DFT results

In6As5Sb [P-1], S substituting for As (site 2 of 3), 1 in 10 by HSE06 hybrid DFT => density of states within about 0.4 eV of the Fermi level 0.354 states/eV per atom
orthorhombic MoRu5 [Amm2, #38], W substituting for Mo, substitution level 1/6 by HSE12s => density of states within about 0.4 eV of the Fermi level 0.673 states/eV per atom
hexagonal Ba3SnN [P63/mmc, #194], neutral N vacancy, 30-atom simulation cell by HSE06 hybrid DFT => density of states within about 0.4 eV of the Fermi level 0.633 states/eV per atom
tetragonal BaTiPt [P4/nmm, #129] by DFT (PBEsol) => density of states within about 0.4 eV of the Fermi level 1.081 states/eV per atom
monoclinic Ti2Pt6Cu3Ag [Cm, #8] by HSE06 hybrid DFT => density of states within about 0.4 eV of the Fermi level 0.306 states/eV per atom, energy of mixing from TiPt3Ag2 and TiPt3Cu2 in the Cmmm structure 16.09 meV/atom
Y2PtNiC [P4/mmm] by r2SCAN meta-GGA => density of states within about 0.4 eV of the Fermi level 0.463 states/eV per atom
hexagonal Y2Fe3Al [P63/mmc, #194], neutral Y-on-Fe antisite, 36-atom simulation cell by DFT (PBEsol) => density of states within about 0.4 eV of the Fermi level 0.975 states/eV per atom, spin polarisation near the Fermi level -22.49 %, net spin moment of the cell 20.71 μB, largest spin moment on one atom 1.668 μB
4Ha-TaSe2, Cd substituting for Ta (site 3 of 3), substitution level 1/12 by r2SCAN+D3(BJ)-ATM => density of states within about 0.4 eV of the Fermi level 0.576 states/eV per atom
hexagonal AuCu6Ga [P-6m2, #187], neutral Cu vacancy (site 2 of 2), 24-atom simulation cell by DFT-LDA => density of states within about 0.4 eV of the Fermi level 0.287 states/eV per atom
orthorhombic Sc5Si2Sb [Fmmm, #69], neutral Sb vacancy, 32-atom simulation cell by DFT-LDA => density of states within about 0.4 eV of the Fermi level 1.276 states/eV per atom
trigonal Si3C [P-3m1, #164], neutral Si vacancy (next to 4 Si), 32-atom simulation cell by LAK => density of states within about 0.4 eV of the Fermi level 0.159 states/eV per atom
tetragonal TiMnPd6 [P4/mmm, #123] by GAM => density of states within about 0.4 eV of the Fermi level 0.717 states/eV per atom, spin polarisation near the Fermi level 2.86 %, largest spin moment on one atom 4.172 μB
hexagonal WRh3 [P63/mmc, #194], Pd substituting for Rh, substitution level 1/18 by DFT (PBEsol) (remark: doubtful: the average over energy may be far from the value at the Fermi level itself, and can even change the other way) => density of states within about 0.4 eV of the Fermi level 0.708 states/eV per atom
cubic Hf2Ru6C [Fm-3m, #225], neutral Ru vacancy, 36-atom simulation cell by TM => density of states within about 0.4 eV of the Fermi level 0.938 states/eV per atom
tetragonal Ba2TiRuO6 [P4/mmm, #123], neutral O self-interstitial, 30-atom simulation cell by HSE06 hybrid DFT => density of states within about 0.4 eV of the Fermi level 0.022 states/eV per atom, spin polarisation near the Fermi level -94.30 %, net spin moment of the cell 6 μB, largest spin moment on one atom 1.285 μB
monoclinic SnPt7Al4 [Cm, #8], large pair separation by HSE06 hybrid DFT => density of states within about 0.4 eV of the Fermi level 0.276 states/eV per atom